crystal & space group & theory & result \\
\hline
Ba2Rh4GaSb & P-3m1 & r2SCAN+rVV10 & density 7.61 g/cm³; energy above competing phases 125 meV/atom; cohesive energy 4.73 eV/atom; states at Fermi level 0.74 per eV per atom \\
Ba3Co2O6(O2) & P2/m & r2SCAN+U & energy of formation -1.96 eV/atom \\